amorphous SiO2 surface bearing 4.1 OH groups per nm², HfCl4 adsorbed on a full inhibitor layer of HCOOH (bound by HCOOH + OH* → CHO2* + H2O; 4.1 per nm²), simulation cell cross-section 1.45 nm² | r²SCAN+rVV10 (remark: one patch of a glass that a learned potential made; the slab has a lower form) | d_min(Hf_molecule–O_inhibitor) 2.33 Å | Δz of the precursor's Hf from the undisturbed layer's top heavy atom, positive above it -0.1 Å | net molecular charge in the adsorbed state (Bader partitioning) -0.05 e
amorphous Si3N4 with 4.3 NH2 and 4.3 NH per nm², tetrakis(ethylmethylamido)hafnium adsorbed on a full inhibitor layer of acetic acid (bound by AcOH + NH2* → C2H3O2* + NH3; 4.3 per nm²), less one molecule per cell,, 1.16 nm² cell | r²SCAN+rVV10 (remark: crowded by its periodic images; one patch of a glass that a learned potential made; the slab has a lower form) | d_min(Hf_molecule–O_inhibitor) 2.36 Å | Δz of the precursor's Hf from the undisturbed layer's top heavy atom, positive above it 1.8 Å | net molecular charge in the adsorbed state (Bader partitioning) 0.02 e